Y3Co4 [C2/m] | DFT (r2SCAN) | maximum on-site magnetic moment: 1.84 Bohr magnetons | net magnetization: 0.00 T | magnitude of the spin polarisation P at the Fermi energy: 0.00 % | E(lowest non-FM order) − E(FM): -10 meV per magnetic atom
VLiSiO4 [Cmcm] | r2SCAN+U | maximum on-site magnetic moment: 1.52 Bohr magnetons | net magnetization: 0.00 T | E(lowest non-FM order) − E(FM): -42 meV per magnetic atom
cobalt pentlandite (Co9S8) | DFT (r2SCAN) (remark: the magnetic order is undecided) | maximum on-site magnetic moment: 0.29 Bohr magnetons | net magnetization: 0.00 T | magnitude of the spin polarisation P at the Fermi energy: 0.00 % | E(lowest non-FM order) − E(FM): 0.0 meV per magnetic atom
V-Zn compound V3Zn2 [I4/mmm] | DFT (r2SCAN) | maximum on-site magnetic moment: 1.50 Bohr magnetons | net magnetization: 0.00 T | magnitude of the spin polarisation P at the Fermi energy: 0.00 % | E(lowest non-FM order) − E(FM): -60 meV per magnetic atom
epsilon-iron monosilicide [P213] | DFT (r2SCAN) (remark: the magnetic order is undecided) | maximum on-site magnetic moment: 1.50 Bohr magnetons | net magnetization: 0.00 T | magnitude of the spin polarisation P at the Fermi energy: 0.00 % | E(lowest non-FM order) − E(FM): -3 meV per magnetic atom; vs experimental value: FeSi (phase not stated): saturation moment per atom = 0.1 μB (5 K, disordered alloy, per Fe atom, magnetisation measurements)
Fe-Zn compound Fe4Zn [Fmmm] | DFT (r2SCAN) (remark: the magnetic order is undecided) | maximum on-site magnetic moment: 2.79 Bohr magnetons | net magnetization: 2.03 T | magnitude of the spin polarisation P at the Fermi energy: 42 % | E(lowest non-FM order) − E(FM): 3 meV per magnetic atom
gadolinium sesquichloride [C2/m] | DFT (r2SCAN) | maximum on-site magnetic moment: 7.19 Bohr magnetons | net magnetization: 0.00 T | E(lowest non-FM order) − E(FM): -65 meV per magnetic atom; vs experimental value: Gd2Cl3 (phase not stated): ordered moment = 5.5 μB (single crystal, for Gd, Gd1 site (octahedra bases), not saturated at 14.5 K, neutron diffraction)
barium zinc molybdenum fluoride BaZnMoF7 [P21/c] | DFT (r2SCAN) (remark: the magnetic order is undecided) | maximum on-site magnetic moment: 1.67 Bohr magnetons | net magnetization: 0.00 T | E(lowest non-FM order) − E(FM): -1 meV per magnetic atom